DFT results

Calculations on an O atom (bonded to 1 In and 2 Ga; 2.07 Å from the defect) at interstitial H (charge +1; as a hydroxyl; nearest metals Ga at 2.4 Å, In at 2.4 Å, Zn at 2.5 Å, Ga at 2.6 Å and Ga at 2.9 Å) in amorphous mixed oxide of indium, gallium and zinc in the atomic proportions 2:3:1 with r2SCAN (remark: not checked against measurements; a learned potential made the glass; without the cell's charged background, about 0.2 eV higher per unit of positive charge; with the core hole its sign may differ) yield an initial-state contribution to the O 1s binding energy shift from the average over O atoms in the defect-free film of 0.23 eV and a change in the atom's initial-state O 1s binding energy on introducing the defect of 0.13 eV. Calculations on O2 adsorbed on hydroxylated α-Al2O3(0001), with 15.3 bridging OH per nm² (coverage 0.73 per nm², intact) with r²SCAN+rVV10 yield an E_def(surface) of 0.00 eV, an adsorbate preparation energy of 0.00 eV, an adsorbate-surface interaction energy relative to the deformed fragments of -0.15 eV, an E_c^nl contribution to E_ads of -0.09 eV, an adsorption ΔZPE of 0.02 eV and a harmonic wavenumber of the highest-frequency adsorbate mode of 1627 1/cm. Calculations on a pair made of substitutional Fe on the Ga site and a N-site vacancy (FeGa–VN) in wurtzite gallium nitride (space group P6_3mc, No. 186) (charge +2, spin 2, about Cs symmetry, nucleus: Ga with 4 N at 1.94 to 1.97 Å, 3.03 Å from the atom with the most spin, mean of 2 alike) with PBEsol on HSE06 geometries (remark: the isotropic part lacks core polarization) yield an isotropic hyperfine parameter a(⁶⁹Ga) of 10.3 MHz and a ⁶⁹Ga anisotropic hyperfine parameter b (A∥ = a + 2b) of 1.46 MHz. With r2SCAN, we obtain for an O atom (bonded to 2 In, 1 Ga and 1 Zn; 3.55 Å from the defect) at interstitial H (charge +1; as a hydroxyl; nearest metals Zn at 2.5 Å, Zn at 2.5 Å, In at 2.7 Å, Ga at 3.0 Å and Ga at 3.0 Å) in amorphous phase of InGaZnO4 (270 K/ps quench) (remark: not checked against measurements; a learned potential made the glass; without the cell's charged background, about 0.2 eV higher per unit of positive charge; with the core hole its sign may differ) an initial-state contribution to the O 1s binding energy shift from the average over O atoms in the defect-free film of -0.19 eV and a change in the atom's initial-state O 1s binding energy on introducing the defect of 0.47 eV. Calculations on cubic intermetallic LiPdIn2 (space group Fm-3m, No. 225) with PBEsol + Boltzmann transport (remark: the same calculation in r2SCAN missed its lab check) yield a resistivity due to electron-phonon scattering at 295 K of 9.84 uOhm cm, a resistivity due to electron-phonon scattering at 373 K of 12.4 uOhm cm and a resistivity due to electron-phonon scattering at 673 K of 21.8 uOhm cm. With a mean-field microkinetic model on rev-vdW-DF2 (worse than guessing on published processes), we obtain for CoAl thermal ALD (Co(Me-amd)2/purge/Al(CH3)3/purge/H2/purge) on CoAl(110) with mixed Al/Co termination (doses: 10 Pa for 2 s then 100 Pa for 10 s then 100 Pa for 10 s, with 5 s purges, Me-amd: N,N'-dimethylacetamidinate) (remark: this model missed its lab check; the model has no sink for the precursor's carbon, so any that stays limits growth; no growth of CoAl, with solid AlN favoured; that may be false, as this functional puts deposition too far uphill; not yet steady) a net GPC (Al, 100 °C) of 0.00 atoms/nm² and a net GPC (Co, 100 °C) of 0.035 atoms/nm². With PBEsol on r²SCAN+rVV10 geometries, we obtain for a free-standing (111) film of 8 cation layers cut from cubic P-43m HfO2 (bare, held to its symmetry) (remark: not checked against measurements) a parent-crystal ΔE vs. bulk monoclinic (P21/c) of 155.8 meV per cation. Calculations on a single tungsten adatom on ruthenium (0001) subjected to 1.5% in-plane biaxial compression with RPBE (remark: not checked against measurements) yield a hopping barrier along the easiest diffusion direction of 0.609 eV. With r2SCAN, we obtain for W-segregated Ru(0001)/TaN(0001) coincidence interface, with TaN in the WC prototype and Ta-terminated (1 solute per 1.01 nm², 16:13 surface unit cell match, twist angle 13.9°, TaN strain 2.2% and 2.2%) (remark: not checked against measurements; an idealized interface, with no sites tried inside the TaN) a solute binding energy at the most stable site relative to a substitutional site in bulk Ru, negative if bound of -0.12 eV. With HSE06 on r²SCAN+rVV10 geometries, we obtain for Pca2₁ Hf0.5Zr0.5O2 with 3.12% Mg on cation sites, compensated by vacancies on 1.56% of O sites ((001) film, biaxial strain ε = -1%, one quasi-random cation arrangement in a Zr16Hf15MgO63 cell) (remark: not checked against measurements) a calculated energy band gap (counting any defect levels) of 5.28 eV. With ωB97M-V//PBE0-D3(BJ), we obtain for gaseous Cu(Me-amd)2 (Me-amd: N,N'-dimethylacetamidinato) a multiplicity (2S + 1) of the ground state of 2. Calculations on the reaction Si3H8* → SiH3SiH2SiH2* + H* on Si-terminated tetragonal MoSi2(112) precovered with 16.9 Si per nm² (1.24 nm² cell) with optB88-vdW//rev-vdW-DF2 (remark: the same calculation in rev-vdW-DF2 missed its lab check on clean surfaces' barriers; the layer has a lower arrangement that the search missed; the surface itself rearranges; counts from the reactant's rearranged layer) yield a transition-state energy referenced to the vapour-phase reactant of -0.19 eV and a ΔΔE_TS (covered − clean, each vs. gas phase) of 0.07 eV. With rev-vdW-DF2, we obtain for the reaction C2H4* → CH2CH* + H* on Mo/N-terminated β-Mo2N(001) (remark: not checked against measurements) an energy of reaction with all species adsorbed separately of 0.00 eV. Calculations on one Ar atom in amorphous-phase HfSiO4 (closest guest–host pair Ar···O at 2.58 Å, in one cell's bottleneck, bounded by a ring of 3 Hf, 4 Si and 7 O and centred 1.53 Å from the nearest atom of the glass without the guest) with r²SCAN+rVV10 (remark: a learned potential made the glass) yield a hop distance over the barrier of 4.6 Å, a Δr_max of the glass atoms (initial to final state of the jump) of 0.6 Å, a single-jump E_a from the less stable side (coarser settings) of 1.56 eV and an E_TS − E(deeper site) for that single hop at coarser settings of 2.21 eV. Calculations on interstitial Ti in 4H-SiC (space group P63mc) (net spin 0 μB at charge +4 and 1 μB at charge +3) with r2SCAN (remark: an unsure charge correction; one charge would lose its carrier to a band; this method missed its lab check) yield a charge-state transition level (4+/3+) referenced to the VBM of -0.05 eV and a charge-state transition level (4+/3+) under the CBM of 2.65 eV. With LDA on r²SCAN geometries, we obtain for slip by 1/3[1-100] on (0001) in Hf (space group P63/mmc) (under 2% compressive biaxial strain in the plane) (remark: not checked against measurements) a γ_us (normal relaxation only) of 374 mJ/m² and a GSFE at full slip (normal relaxation only) of 317 mJ/m². With r²SCAN+rVV10, we obtain for a rutile cell of 8 TiO2 formula units with 2 Ti replaced with La and 1 O atom removed ((101) film strained to lattice-match SnO2, minimum-energy configuration among those sampled, P1 space group) (remark: not checked against measurements; the rutile cell is probably only metastable; the rutile cell is partly reconstructed; for one orientation of the dopants) an effective co-ordination number of lanthanum of 6.3, a max. La displacement from ideal site of 0.67 Å and a max. O displacement from ideal site of 0.92 Å. Calculations on the reaction O-H* + SiMe2(NMe2)2 → O-SiMe2(NMe2)* + HNMe2 (SiMe2(NMe2)2 = bis(dimethylamino)dimethylsilane) on β-Si3N4(0001) with mixed OH/NH termination (6.0 and 6.0 groups per nm², respectively) (1.50 nm² supercell) with rev-vdW-DF2//r²SCAN+rVV10 (remark: r2SCAN+rVV10 missed its lab check on barriers; a lower path may exist; the slab has a lower form) yield an activation barrier relative to the adsorbed state of 0.81 eV and a transition-state energy referenced to the reactants at infinite separation of -0.11 eV. With rev-vdW-DF2, we obtain for an ordered monolayer of the amine C6H7N (R-NH2 → RNH2*, R = phenyl) on clean molybdenum (110) surface (4.77 molecules per square nanometre, with 2 in the computational cell) an average number of bonds to the surface of 1 per molecule and a mean bond length between adsorbate N and surface Mo of 2.39 Å. Calculations on an isolated pair of neutral Nb and Bi atoms (lowest electronic state found, head-on collision, by centre-of-mass energy) with scalar-relativistic CCSD(T) (remark: not checked against measurements) yield a distance of closest approach at 1000 eV of 0.747 Å and a distance of closest approach at 3000 eV of 0.544 Å. Calculations on the conversion of H2O + Nb(O)(OH)2(NHNb(O)(OH)2) to Nb(O)(OH)2(NH2) + Nb(O)(OH)3 in water (1 M in pure H2O, no dissociation, no explicit solvent waters) with r²SCAN-D4/SMD//B3LYP-D4 (remark: checked against only a few measurements) yield a ΔG at 25 °C of -65.4 kJ/mol. Calculations on the reaction CH3NCCH2* + O* → CH2CNCH2* + OH* on the Cu(111) surface with RPBE//rev-vdW-DF2 yield an activation energy E_a (reference: reactants adsorbed separately) of 0.68 eV. Calculations on substitutional Ru on the Ti site (RuTi) in hexagonal titanium aluminum carbide Ti2AlC (space group P6_3/mmc, No. 194) with r2SCAN (remark: not checked against measurements) yield a heat of solution of ruthenium (references: bulk Ru and bulk Ti) of 1.27 eV. Calculations on an O atom (bonded to 2 In and 2 Zn at 2.01 to 2.19 Å) in amorphous In-Zn mixed oxide with a molar In-to-Zn ratio of 1:1 (quenched structure 3, no defects) with HSE06 on r²SCAN geometries (remark: such values missed their lab check; a learned potential made the glass) yield a C_Q (e²qQ/h) of ¹⁷O of -0.75 MHz.